DFT results

[rev-vdW-DF2] reaction of adsorbed Al(N(CH3)2)2 with adsorbed ScBr3 to give adsorbed Al(N(CH3)2)2Br and ScBr2 on the Al/Sc-terminated (111) surface of Al3Sc: Sc-Br distance in the transition state (breaking bond) = 2.87 Å, Al-Br distance in the transition state (forming bond) = 2.96 Å, magnitude of the transition state's imaginary frequency (rigid slab) = 82 cm-1, net Bader charge on the adsorbate in the transition state = -1.13 e, zero-point correction to the forward barrier = 0.02 eV
[rev-vdW-DF2 on r²SCAN+rVV10 geometries] single Ru adatom on a free-standing pristine 1H-MoTe2 monolayer (remark: the same calculation in r2SCAN+rVV10 missed its lab check): binding energy (at its deepest site, against the free atom, positive if bound) = 4.81 eV, energy relative to the free atom (at the transition state for passing through) = -2.50 eV
[HSE06] interstitial H near the interface of Hf0.5Zr0.5O2/SiO2 on Si(001), 1.6 Å into the amorphous SiO2 from interface 1, the upper (001) face of Si against SiO2, bonded to 1 Si at charge +1, bonded to 1 Si at charge -1 (remark: one site in one model): net spin moment (charge state +1) = 0.00 μB, length of the H atom's shortest bond, to Si (charge state +1) = 1.474 Å, intrinsic atomic orbital (IAO) charge of the H atom (charge state +1) = -0.14 e
[r²SCAN ΔSCF on r²SCAN+rVV10 geometries] bare TiN (100) substrate, surface N atom (bonded to 5 Ti, and to Zr of the adsorbate; 0.1 Å above the adsorbate-free surface's top heavy atom) beside intact adsorbed Zr(NMe2)4, adsorbed at a surface density of 0.86 × 10¹⁴ per cm² (remark: its lab check passed, but had no case like this): core-level N 1s binding energy (from the Fermi level, calibrated to one measured line) = 397.19 eV, core-level N 1s binding-energy shift (relative to the substrate's own line) = -0.03 eV, initial-state part of the N 1s shift (relative to the substrate's own line) = 0.01 eV, final-state (screening) part of the N 1s shift (relative to the substrate's own line) = -0.04 eV